With r²SCAN, we obtain for AcRh2Si2 (P21/c) a bulk modulus of 131 GPa. With r²SCAN, we obtain for tetragonal TlNi2P2 (I4/mmm) a bulk modulus of 49 GPa. With r²SCAN, we obtain for orthorhombic LaBaSiO3N (P212121) a bulk modulus of 111 GPa. Calculations on La7Gd9Si8O40 (P1) with r²SCAN yield a bulk modulus of 131 GPa. Calculations on monoclinic VRb2Se3 (C2/m) with r²SCAN yield a bulk modulus of 17 GPa. With r2SCAN+rVV10, we obtain for cubic Al4SiS8 (F-43m) a bulk modulus of 73 GPa. Calculations on triclinic GdNaGe38Se8S32 (P1) with r²SCAN yield a bulk modulus of 25 GPa. With r2SCAN+rVV10, we obtain for Ir8As8Te3Se5 (R3) a bulk modulus of 166 GPa. With r²SCAN, we obtain for tetragonal FeMn4BaGeP2 (P4/mmm) a bulk modulus of 62 GPa. With r²SCAN, we obtain for GeO2 (I41/amd) a bulk modulus of 200 GPa. In experiments on GeO2 (rutile, P42/mnm), the bulk modulus is 265 GPa. With r2SCAN+rVV10, we obtain for tetragonal WSiO5 (I4/m) a bulk modulus of 76 GPa. Calculations on rhombohedral AuNb2TaC2S (R3m) with r²SCAN yield a bulk modulus of 196 GPa. With r2SCAN+rVV10, we obtain for orthorhombic InPbCl3 (Pnma) a bulk modulus of 21 GPa. Calculations on cubic Zn8Ni2Li3 (I-43m) with r²SCAN yield a bulk modulus of 82 GPa. With r²SCAN, we obtain for LiCu2O4 (Fd-3m) a bulk modulus of 130 GPa. Calculations on cubic CuNi3O (Pm-3m) with r²SCAN yield a bulk modulus of 176 GPa. Calculations on tetragonal Ni2BaAsP (I4mm) with r²SCAN yield a bulk modulus of 76 GPa. With r²SCAN, we obtain for trigonal Pd2Re (P-3m1) a bulk modulus of 248 GPa. With r²SCAN, we obtain for monoclinic Ga11ScCu8Rb4O24 (P2/m) a bulk modulus of 148 GPa. Calculations on monoclinic Mo2Nb2C3 (C2/m) with r²SCAN yield a bulk modulus of 228 GPa. Calculations on KBa7V4O16TeI (Cm) with r²SCAN yield a bulk modulus of 33 GPa. Calculations on cubic GaIn2O4 (Fd-3m) with r²SCAN yield a bulk modulus of 159 GPa. With r²SCAN, we obtain for orthorhombic Co6GeB2 (Immm) a bulk modulus of 225 GPa. With r2SCAN+U, we obtain for Cs3Mo3(PO4)(SO4)5 (P1) a bulk modulus of 27 GPa.